{"compound": "α-cristobalite SiO2(101) surface with 4.9 single silanol groups/nm²", "system": "reaction O-Si(SiCl3)Cl2* + OH → O-Si(SiCl3)Cl(OH)* + Cl (ligand's substitution by a radical; following O-H* + Si2Cl6 → O-Si(SiCl3)Cl2* + HCl; the grafted Si is bonded to one O of the surface; SiCl3 = trichlorosilyl), 1.63 nm² surface cell", "method": "r2SCAN+rVV10", "Si-O distance at the transition state (a bond that the reaction forms) [Å]": 2.36, "Si-Cl distance at the transition state (a bond that the reaction breaks) [Å]": 2.08}